Simulation summary

1. BaMg2Bi2 in #164: DFT (r2SCAN) enthalpy of formation -0.8 eV/atom
2. CuZnO2 in #166, under 12 GPa: PBE+D4 magnetization M 0.3 μB/atom
3. CuIn2Al3O8 in #8, -0.5% equibiaxial strain in (001): DFT-LDA atomic volume 11 Å³/atom
4. Nb4S3Se5 in P3m1, -1.5% biaxial strain in the (0001) plane: PBE+D3(BJ) E(ε) − E(0) 6.210 meV/atom, average in-plane stress (tensile positive) -3.307 GPa
5. HfV3O8 in #47, +4.5% equibiaxial strain in (001), other strain components zero: DFT (PBEsol) magnetization M 0.2 μB/atom
6. BaSrAu10 in P6/mmm, +1.6% uniaxial strain along [0001], other dimensions held: WC average DOS within approximately ±0.4 eV of the Fermi level 0.347 states/eV per atom
7. Ca3NCl3 in #221: HSE06@PBE calculated E_g 2.8 eV
8. YAl3O6 in #146, [0001] axis strained uniaxially by +0.8%: GLLB-SC (remark: doubtful) harmonic mean of the directional hole effective masses 1.238 m0
9. Sr2ScTaO6 in #12: DFT (PBE) lowest ω_opt(Γ) (< 0 if imaginary) 61.22 cm^-1, average high-frequency dielectric constant 4.680, n_∞ (orientational average) 2.163
10. Al2PAs in #160: LAK atomic volume 22 Å³/atom
11. Pb3ZnSnS5 in I4mm: PET-MAD-S 1.6 (machine-learned potential) atomic volume 25 Å³/atom
12. TiSn2S6, 2D form: DFT (PBE) calculated smallest valence-to-conduction band gap at the same k-point 0.961 eV